First-principles data

At the PBE0-D3(BJ)//ωB97X-D3(BJ) level, the reactant complex of the gas-phase insertion AlF3 + SiHCl → Al(SiHClF)F2 (singlet) (remark: not checked against measurements) shows an enthalpy at 298 K relative to the separated reactants of -133.3 kJ/mol.
According to ωB97M-V//ωB97X-D3(BJ), the reactant complex of the gas-phase abstraction Si(OCH3)4 + Cl → Si(OCH2)(OCH3)3 + HCl (doublet) (remark: not checked against measurements) has an enthalpy at 298 K relative to the separated reactants of -26.6 kJ/mol.
At the PBE0-D3(BJ)//ωB97X-D3(BJ) level, the gas-phase WH2F4···AlH3 adduct formed prior to ligand exchange to WH3F3 and AlH2F (singlet) (remark: not checked against measurements) shows an enthalpy at 298 K relative to the separated reactants of -118.1 kJ/mol.
According to PW6B95-D3(BJ)//ωB97X-D3(BJ), the product complex of the gas-phase ligand exchange Rh(Me-amd)(CO)2 + Si2H6 → RhH(CO)2 + CH3NC(CH3)N(CH3)SiH2SiH3 (singlet; Me-amd: N,N'-dimethylacetamidinate) (remark: not checked against measurements) has an enthalpy at 298 K relative to the separated reactants of -43.9 kJ/mol.
At the PW6B95-D3(BJ)//ωB97X-D3(BJ) level, the precursor complex for gas-phase formation of Mo(NH2NH)(OH)Cl3 by addition of MoOCl3 and N2H4 (doublet) (remark: not checked against measurements) shows an enthalpy at 298 K relative to the separated reactants of -131.1 kJ/mol.
At the ωB97M-V//ωB97X-D3(BJ) level, the reactant complex of the gas-phase ligand exchange Al(CH3CH(CH3)O)(CH3)2 + SiCl(CH3)3 → Al(CH3)2Cl + Si(CH3)3(OCH(CH3)2) (singlet) (remark: not checked against measurements) shows an enthalpy at 298 K relative to the separated reactants of -41.2 kJ/mol.
At the PW6B95-D3(BJ)//ωB97X-D3(BJ) level, the product complex of the gas-phase ligand exchange Mo(CH2CHCH2)Cp(CO)2 + SiH2Cl2 → MoHCp(CO)2 + SiHCl2CH2CHCH2 (singlet) (remark: not checked against measurements) shows an enthalpy at 298 K relative to the separated reactants of -34.1 kJ/mol.
At the ωB97M-V//ωB97X-D3(BJ) level, an intermediate in the gas-phase protonolysis reaction IrClF5 + HCl → IrCl2F4 + HF (quartet, whose only reacting bonds are the old Ir-F and the new H-F) (remark: not checked against measurements; strong spin-orbit coupling is left out) shows an enthalpy at 298 K relative to the separated reactants of 5.5 kJ/mol.
According to PBE0-D3(BJ)//ωB97X-D3(BJ), the reactant complex of the gas-phase abstraction Si(CH3)3(N(CH3)2) + Cl → Si(CH3)3(N(CH2)(CH3)) + HCl (doublet) (remark: not checked against measurements) has an enthalpy at 298 K relative to the separated reactants of -108.9 kJ/mol.
At the PBE0-D3(BJ)//ωB97X-D3(BJ) level, the product complex of the gas-phase ligand exchange Ti(N(CH3)2)2Cl2 + SiH2Cl2 → Ti(N(CH3)2)Cl3 + SiH2ClN(CH3)2 (singlet) (remark: not checked against measurements) shows an enthalpy at 298 K relative to the separated reactants of -54.7 kJ/mol.
At the ωB97M-V//ωB97X-D3(BJ) level, the reactant complex of the gas-phase protolysis WH2Cp2 + CH3C(O)OH → WH2(CH3C(O)O)Cp + CpH (singlet) (remark: not checked against measurements) shows an enthalpy at 298 K relative to the separated reactants of -39.3 kJ/mol.
According to r²SCAN-D4//ωB97X-D3(BJ), an intermediate complex in the gas-phase oxidative addition reaction of W(CO)5 with GeH4 yielding WH(GeH3)(CO)5 (singlet, with both the old and the new bonds) (remark: not checked against measurements) has an enthalpy at 298 K relative to the separated reactants of -84.8 kJ/mol.